DFT results

| Crystal | Case | Method | Remark | Cu 2p XPS chemical shift relative to the defect-free host [eV] |
|---|---|---|---|---|
| cuprite (Cu₂O) | defect pair of a vacancy on the Cu sublattice and a Zn-for-Cu substitution, charge 0, atom: Cu with 2 O at 1.85 to 1.86 Å, 2.7 Å from the defect | HSE06 ΔSCF on r2SCAN geometries | such values missed their lab check, which had only other elements | 0.16 |